Simulation summary

With transition-state theory on rev-vdW-DF2//r2SCAN+rVV10, we obtain for trimethylindium adsorbed on a full inhibitor layer of (dimethylamino)trimethylsilane (bound by SiMe3(NMe2) + H* → SiC3H9* + C2H7N; 2.5 per nm²), less one molecule per cell, on OH-terminated amorphous HfO2 (6.7 OH nm⁻²) (supercell area of 1.19 nm²) (remark: not checked against measurements; one patch of a glass that a learned potential made; with estimated vibrations) a Arrhenius activation energy of molecular desorption (250 °C) of 0.90 eV, a log10 of the rate constant of molecular desorption in s⁻¹ (150 °C) of 9.2, a log10 of the rate constant of molecular desorption in s⁻¹ (250 °C) of 11.3 and a log10 of the rate constant of molecular desorption in s⁻¹ (350 °C) of 12.7. Calculations on the reaction HfCl4 → HfCl3* + Cl* at a full inhibitor layer of (dimethylamino)trimethylsilane (bound by SiMe3(NMe2) + H* → SiC3H9* + C2H7N; 2.8 per nm²), less one molecule per cell, on wurtzite CoO(0001) with 5.7 bridging OH per nm² (a model of cobalt's native oxide) (1.40 nm² cell) with HSE06-D3(BJ)//r2SCAN+rVV10 (remark: not checked against measurements) yield a transition-state energy (relative to the separated reactants) of -3.40 eV, an activation barrier (from the adsorbed state) of 0.19 eV, a shift of the transition-state energy by the inhibitor (inhibited less uninhibited surface, each at its best site) of -0.43 eV and a reaction energy (from the separated reactants to the adsorbed products) of -3.74 eV. Calculations on tricarbonyl(trimethylenemethane)ruthenium adsorbed on a full inhibitor layer of aniline (bound by aniline → C6H6N* + ½ H2; 3.7 per nm²), less one molecule per cell, on clean (110) facet of Cu (supercell area of 1.08 nm²) with rev-vdW-DF2//r2SCAN+rVV10 (remark: not checked against measurements) yield a molecular adsorption energy (negative if bound) of -0.55 eV. Calculations on HfCl4 adsorbed on a full inhibitor layer of 1-hexene (bound by BuCHCH2 → C6H11* + ½ H2; 4.4 per nm²), less one molecule per cell, on clean (0001) facet of Ru (supercell area of 1.57 nm²) with transition-state theory on r2SCAN+rVV10 (remark: not checked against measurements; it binds more strongly between the inhibitors; rates may be too high at low temperature; with estimated vibrations) yield a Arrhenius activation energy of molecular desorption (250 °C) of 0.62 eV, a log10 of the prefactor of molecular desorption in s⁻¹ (250 °C) of 16.5, a log10 of the rate constant of molecular desorption in s⁻¹ (150 °C) of 9.0, a log10 of the rate constant of molecular desorption in s⁻¹ (250 °C) of 10.5 and a log10 of the rate constant of molecular desorption in s⁻¹ (350 °C) of 11.4. Calculations on H2O adsorbed on a full inhibitor layer of acetic acid (bound by AcOH → C2H3O2* + ½ H2; 7.2 per nm²) on bare Pt(111) (1.67 nm² cell) with optB88-vdW//r2SCAN+rVV10 (remark: r2SCAN+rVV10 missed its lab check on layers' densities and losses; includes a rearrangement of the surface) yield a molecular adsorption energy (negative if bound) of -0.57 eV. With transition-state theory on r2SCAN+rVV10, we obtain for the reaction O-[C4H11Si]* + MoO2Cl2 → O-MoOCl2(O[C4H11Si])* at a full inhibitor layer of butylsilane (bound by SiH3(nBu) + H* → SiC4H11* + H2; 2.7 per nm²), less one molecule per cell, on OH-terminated amorphous Al2O3 (7.2 OH nm⁻²) (in-plane cell area 1.11 nm², pressure of the gas 10 Pa) (remark: not checked against measurements; an unconfirmed saddle; one patch of a glass that a learned potential made; the slab has a lower form; the top may be a constrained point on the way into the layer; with estimated vibrations) a log10 of the prefactor of the reaction from the adsorbed state in s⁻¹ (400 °C) of 13.1 and a log10 of the rate constant of the reaction from the adsorbed state in s⁻¹ (400 °C) of 7.4. With RPBE//r2SCAN+rVV10, we obtain for the reaction C6H18NSi2* → CH2* + C5H16NSi2* at a full inhibitor layer of hexamethyldisilazane (bound by SiMe3(NHSiMe3) → Si2C6H18N* + ½ H2; 2.0 per nm²) on clean (110) facet of W (supercell area of 1.48 nm²) (remark: r2SCAN+rVV10 missed its lab check on layers' densities and losses; some of the layer's molecules broke further as it was packed) an activation barrier of 0.40 eV. Calculations on the reaction O-[C3H9Si]* + GaCl3 → O-GaCl2* + [C3H9Si]Cl at a full inhibitor layer of (dimethylamino)trimethylsilane (bound by SiMe3(NMe2) + H* → SiC3H9* + C2H7N; 2.8 per nm²) on amorphous SiO2 with 4.1 OH per nm² (1.45 nm² cell, gas at 10 Pa) with transition-state theory on rev-vdW-DF2//r2SCAN+rVV10 (remark: not checked against measurements; one patch of a glass that a learned potential made; the slab has a lower form; with estimated vibrations) yield a log10 of the net rate per site in s⁻¹, ignoring competing reactions (150 °C) of -13.3, a log10 of the net rate per site in s⁻¹, ignoring competing reactions (250 °C) of -10.9 and a log10 of the net rate per site in s⁻¹, ignoring competing reactions (350 °C) of -9.3. Calculations on the reaction MoCl5 → MoCl4* + Cl* at a full inhibitor layer of 1-octanethiol (bound by OctSH → C8H17S* + ½ H2; 5.6 per nm²), less one molecule per cell, on bare TiN(100) (1.78 nm² cell) with rev-vdW-DF2//r2SCAN+rVV10 (remark: not checked against measurements; other bonds change too; the inhibitors move aside, over an unknown barrier; the reference layer relaxed to a lower form) yield a reaction energy (from the separated reactants to the adsorbed products) of -1.15 eV. Calculations on the reaction Si-H* + MoCl5 → Si-Cl* + MoHCl4 at a full inhibitor layer of (dimethylamino)trimethylsilane (bound by SiMe3(NMe2) + H* → SiC3H9* + C2H7N; 3.4 per nm²), less one molecule per cell, on Si(100)-(2×1) with one Si–OH and one Si–H per dimer and all Si–OH sites along the same edge of the row (supercell area of 1.18 nm²) with HSE06-D3(BJ)//r2SCAN+rVV10 (remark: not checked against measurements) yield a reaction energy (from the separated reactants to the adsorbed products) of -1.10 eV and a reaction energy (from the separated reactants to the separated products) of -0.40 eV. Calculations on the reaction O-H* + MoOCl4 → O-MoOCl3* + HCl on Si0.5Ge0.5(100) whose mixed Si-Ge dimers bear OH on Si and H on Ge, on alternating sides of the row (supercell area of 1.22 nm²) with HSE06-D3(BJ)//r2SCAN+rVV10 (remark: r2SCAN+rVV10 missed its lab check on barriers; its electronic state is in doubt; one random arrangement of the alloy) yield a transition-state energy (relative to the separated reactants) of -1.17 eV. With ωB97M-V//r2SCAN+rVV10, we obtain for the reaction CCTBA → Co2(CO)5(C6H10)* + CO (CCTBA = dicobalt hexacarbonyl tert-butylacetylene) on a-Si3N4 with 4.3 NH2/nm² and 4.3 NH/nm² (supercell area of 1.16 nm²) (remark: not checked against measurements; its edge-sharing tetrahedra may be unusually reactive; its electronic state is in doubt; one patch of a glass that a learned potential made; the reference surface relaxed to a lower form; the slab has a lower form) a reaction energy (from the separated reactants to the adsorbed products) of -0.38 eV, a reaction energy (from the separated reactants to the separated products) of -0.13 eV and a desorption energy of the gaseous product of 0.25 eV. With transition-state theory on r2SCAN+rVV10, we obtain for tricarbonyl(trimethylenemethane)ruthenium adsorbed on a full inhibitor layer of ethanol (bound by EtOH + OH* → C2H5O* + H2O; 4.5 per nm²), less one molecule per cell, on hydroxylated m-ZrO2(-111), bridging OH coverage 4.5 nm⁻² (supercell area of 1.33 nm²) (remark: not checked against measurements; with estimated vibrations) a Arrhenius activation energy of molecular desorption (250 °C) of 0.83 eV, a log10 of the prefactor of molecular desorption in s⁻¹ (250 °C) of 17.4, a log10 of the rate constant of molecular desorption in s⁻¹ (150 °C) of 7.5, a log10 of the rate constant of molecular desorption in s⁻¹ (250 °C) of 9.4 and a log10 of the rate constant of molecular desorption in s⁻¹ (350 °C) of 10.7. Calculations on H2 adsorbed on amorphous WO3 with 4.1 OH per nm² (a model of tungsten's native oxide), carrying the product of O-H* + Mo(MeCp)(CO)2(NO) → O-Mo(CO)2(NO)* + MeCpH (supercell area of 1.46 nm²) with r2SCAN+rVV10 (remark: includes a rearrangement of the surface; one patch of a glass that a learned potential made; the precursor's own reaction is doubtful) yield a shortest distance from the molecule's H to the surface's Mo of 2.02 Å, an elongation of the molecule's most stretched H-H bond on adsorption of 6 % and a net Bader charge of the adsorbed molecule of 0.00 e. With transition-state theory on optB88-vdW//r2SCAN+rVV10, we obtain for tricarbonyl(cycloheptatriene)molybdenum adsorbed on a full inhibitor layer of acetic acid (bound by AcOH → C2H3O* + O* + ½ H2; 3.9 per nm²), less one molecule per cell, on clean (110) facet of Mo (in-plane cell area 1.54 nm², pressure of the gas 10 Pa) (remark: not checked against measurements; with estimated vibrations) a log10 of the equilibrium fractional coverage by the intact molecule, ignoring reactions (250 °C) of -2.0.